Simulation summary

Formula, System, Method, Remark, Result
α-cristobalite SiO2(101) with a single-silanol density of 4.9 nm⁻², "band of the antisymmetric deformation of CH3 bonded to C (12 modes per cell) at the reacting site after the step O-H* + Mo(NtBu)2(NMe2)2 → O-Mo(NtBu)2(NMe2)* + HNMe2, 1.6 nm² cell", r2SCAN+rVV10, not checked against measurements; the product may have lower forms, IR intensity per cell with the field normal to the surface 14 km/mol
clean 2×1-reconstructed Si(001) surface, "band of the twist of SiH2 bonded to two Ge (one mode per cell) at the reacting site after the step SiH2(g) → SiH2* (at neighbouring atoms of two dimers in one row (bare Ge and bare Ge)), 2.4 nm² cell", rev-vdW-DF2, not checked against measurements; the product may have lower forms, IR intensity per cell with the field normal to the surface 0.0 km/mol
β-Si3N4(0001) surface terminated with 6.0 NH2 and 6.0 NH per nm², "band of the rock of CH3 bonded to N (mixed with the antisymmetric N-C stretch of CH3 bonded to N; the 2nd highest in wavenumber of 4 such; 3 modes per cell) at the reacting site after the step N-H* + HfCp(NMe2)3 → N-Hf(C5H5)(NMe2)2* + HNMe2, 1.5 nm² cell", GGA-PBEsol, "not checked against measurements; the product may have lower forms; rough, from few k-points", "IIR per cell (in-plane, x + y) 57 km/mol"